Calculated properties

According to r2SCAN meta-GGA, hexagonal BaS₃Ti (No. 194) has a net magnetic moment μ of 0.0 μ_B/atom.

According to r2SCAN+rVV10, CClHg₂N (No. 129) has a net magnetic moment μ of 0.0 μ_B/atom.

According to r2SCAN meta-GGA, LiNb₃P₄ (No. 160) has a net magnetic moment μ of 0.0 μ_B/atom.

At the r2SCAN meta-GGA level, S₆Sn₂Zr (No. 164) shows a net magnetic moment μ of 0.0 μ_B/atom.

At the DFT (PBEsol) level, Ge₄Li₂Sb₃ (No. 166) shows a net magnetic moment μ of 0.0 μ_B/atom.

At the DFT (PBEsol) level, AlLaSi (No. 109) shows a net magnetic moment μ of 0.0 μ_B/atom.

According to r2SCAN+U, CrMnO₃ (No. 2) has a net magnetic moment μ of 0.0 μ_B/atom.

According to r2SCAN meta-GGA, LiMgPt₃Zn (No. 99) has a net magnetic moment μ of 0.0 μ_B/atom.

At the r2SCAN meta-GGA level, AuNa (No. 166) shows a net magnetic moment μ of 0.0 μ_B/atom.

At the DFT (PBEsol) level, AlRu₂Tm (No. 225) (remark: 4f moments left out) shows a net magnetic moment μ of 0.0 μ_B/atom.

At the r2SCAN+rVV10 level, B₂O₉Si₃ (No. 5) shows a net magnetic moment μ of 0.0 μ_B/atom.

At the DFT (PBEsol) level, HfSSi (No. 139) shows a net magnetic moment μ of 0.0 μ_B/atom.

At the r2SCAN meta-GGA level, GePt₅Sn (No. 123) shows a net magnetic moment μ of 0.0 μ_B/atom.

According to r2SCAN+rVV10, spinel Al₂CdSe₄ has a net magnetic moment μ of 0.0 μ_B/atom.

At the r2SCAN meta-GGA level, Bi₂La₄O₁₀SSe₂ (No. 7) shows a net magnetic moment μ of 0.0 μ_B/atom.

At the r2SCAN meta-GGA level, InLiZn (No. 62) shows a net magnetic moment μ of 0.0 μ_B/atom.

According to r2SCAN meta-GGA, FNbO₂ (No. 51) has a net magnetic moment μ of 0.0 μ_B/atom.

At the r2SCAN meta-GGA level, CaGa₃Ni₂ (No. 191) shows a net magnetic moment μ of 0.0 μ_B/atom.

According to r2SCAN meta-GGA, AlBMg (No. 216) has a net magnetic moment μ of 0.0 μ_B/atom.

According to HSE06 hybrid DFT, GeMgO₃ (No. 167) has a net magnetic moment μ of 0.0 μ_B/atom.

At the r2SCAN meta-GGA level, Cr3Mn2ZnSi9 (I4mm) shows a net magnetic moment μ of 0.0 μ_B/atom.

According to r2SCAN meta-GGA, Ni₂ScZn (No. 225) has a net magnetic moment μ of 0.0 μ_B/atom.

According to r2SCAN meta-GGA, AlF₄Tl (No. 123) has a net magnetic moment μ of 0.0 μ_B/atom.

According to r2SCAN+rVV10, Ra₃S₄Sn (No. 36) has a net magnetic moment μ of 0.0 μ_B/atom.

According to r2SCAN meta-GGA, BrClCs₂O₄ (No. 121) has a net magnetic moment μ of 0.0 μ_B/atom.

According to r2SCAN meta-GGA, KIn(OH)4 (I-4) has a net magnetic moment μ of 0.0 μ_B/atom.

According to r2SCAN meta-GGA, Ba2La2Sb3 (I213) has a net magnetic moment μ of 0.1 μ_B/atom.

At the r2SCAN meta-GGA level, CaIn₄MgSn₂ (No. 123) shows a net magnetic moment μ of 0.0 μ_B/atom.

At the r2SCAN+rVV10 level, Ba₂F₆Zn (No. 139) shows a net magnetic moment μ of 0.0 μ_B/atom.

According to r2SCAN meta-GGA, AsSY₂ (No. 166) has a net magnetic moment μ of 0.0 μ_B/atom.

According to r2SCAN meta-GGA, Cu₃K₃S₄ (No. 187) has a net magnetic moment μ of 0.0 μ_B/atom.

At the r2SCAN+rVV10 level, D03 AlCu₃ shows a net magnetic moment μ of 0.0 μ_B/atom.